When orthorhombic Na$_{4}$In$_{2}$F (sodium indium fluoride) (Cmmm) is calculated with r²SCAN, the formation enthalpy is -0.93 eV atom⁻¹.
When monoclinic B$_{2}$CN$_{2}$ (Cm) is calculated with r2SCAN+rVV10, the formation enthalpy is -1.02 eV atom⁻¹.
We ran HSE06 on cation-ordered rocksalt Li$_{3}$NbO$_{4}$ and found that its formation enthalpy is -2.50 eV atom⁻¹.
We ran r2SCAN+rVV10 on monoclinic NaTlBi$_{2}$S$_{4}$ (sodium thallium bismuth sulfide) (P2/m) and found that its formation enthalpy is -0.68 eV atom⁻¹.
We ran r2SCAN+rVV10 on hexagonal LiBa$_{2}$AgAs$_{2}$ (lithium barium silver arsenide) (P$\bar{6}$m2) and found that its formation enthalpy is -1.07 eV atom⁻¹.
When NaBaSb6 (Fm-3m) is calculated with PBEsol, the formation enthalpy is -0.26 eV atom⁻¹.
We ran r²SCAN on Nb$_{2}$CS MAX phase and found that its formation enthalpy is -0.94 eV atom⁻¹.
When tetragonal Pd$_{3}$Ga intermetallic (I4/mcm) is calculated with r²SCAN, the formation enthalpy is -0.49 eV atom⁻¹.
When rhombohedral Li$_{3}$Cu$_{2}$S$_{3}$ (lithium copper sulfide) (R$\bar{3}$m) is calculated with r2SCAN+rVV10, the formation enthalpy is -0.95 eV atom⁻¹.
We ran r²SCAN on rutile-type IrO$_{2}$ and found that its formation enthalpy is -0.95 eV atom⁻¹. Measurements on it find a formation enthalpy of -241.5 kJ/mol (298 K).
We ran r²SCAN on monoclinic Tl$_{2}$PbZrS$_{4}$ (thallium lead zirconium sulfide) (C2/c) and found that its formation enthalpy is -1.06 eV atom⁻¹.
We ran r²SCAN on trigonal Eu$_{3}$MgSi$_{2}$O$_{8}$ (P$\bar{3}$) and found that its formation enthalpy is -3.19 eV atom⁻¹.
We ran r2SCAN+rVV10 on hexagonal RbNbO$_{2}$ (rubidium niobium oxide) (P6$_{3}$/mmc) and found that its formation enthalpy is -2.27 eV atom⁻¹.
We ran r²SCAN on Ra2AuSb (Fm-3m) and found that its formation enthalpy is -1.00 eV atom⁻¹.
When monoclinic H$_{2}$AsIO$_{4}$ (P2/c) is calculated with r2SCAN+D4, the formation enthalpy is -0.92 eV atom⁻¹.
When AcAgPb (P63mc) is calculated with r²SCAN, the formation enthalpy is -0.59 eV atom⁻¹.
We ran r²SCAN on rhombohedral CuIn$_{2}$S$_{3}$Cl (R$\bar{3}$m) and found that its formation enthalpy is -0.80 eV atom⁻¹.
When KIBr4 (I4/mcm) is calculated with r2SCAN+rVV10, the formation enthalpy is -0.72 eV atom⁻¹.
We ran r2SCAN+U on LiAg2CoF6 (C2/m) and found that its formation enthalpy is -2.00 eV atom⁻¹.
We ran HSE06 on triclinic Li$_{4}$TeO$_{5}$ (P$\bar{1}$) and found that its formation enthalpy is -1.79 eV atom⁻¹.
We ran r²SCAN on cubic LiYZnAl intermetallic (F$\bar{4}$3m) and found that its formation enthalpy is -0.21 eV atom⁻¹.
When CaMg3In4 (P4/mmm) is calculated with PBEsol, the formation enthalpy is -0.23 eV atom⁻¹.
When Nb3O7Cl (Pnma) is calculated with r²SCAN, the formation enthalpy is -2.76 eV atom⁻¹.
When rhombohedral LiDyIn$_{2}$Cl$_{6}$ (lithium dysprosium indium chloride) (R3) is calculated with r²SCAN, the formation enthalpy is -1.86 eV atom⁻¹.
When hexagonal Hf$_{3}$Ir$_{3}$GeSi$_{2}$ (P$\bar{6}$2m) is calculated with r²SCAN, the formation enthalpy is -1.04 eV atom⁻¹.
When tetragonal RaCaRh$_{2}$H$_{6}$ (radium calcium rhodium hydride) (P4/mmm) is calculated with r²SCAN, the formation enthalpy is -0.51 eV atom⁻¹.
We ran r2SCAN+rVV10 on orthorhombic TiNb$_{2}$Cd intermetallic (Cmm2) and found that its formation enthalpy is 0.01 eV atom⁻¹.
We ran r2SCAN+rVV10 on orthorhombic LiCaSi$_{2}$ (lithium calcium silicide) (Pnma) and found that its formation enthalpy is -0.46 eV atom⁻¹.
We ran r²SCAN on tetragonal Ba$_{2}$SnSi$_{2}$O$_{8}$ (P4bm) and found that its formation enthalpy is -2.87 eV atom⁻¹.
We ran r²SCAN on LiBeN (P21/c) and found that its formation enthalpy is -0.89 eV atom⁻¹.
We ran r²SCAN on cubic Pd$_{2}$Te (palladium telluride) (Fm$\bar{3}$m) and found that its formation enthalpy is -0.23 eV atom⁻¹.
When ZnAl2 (Pnma) is calculated with r²SCAN, the formation enthalpy is 0.04 eV atom⁻¹.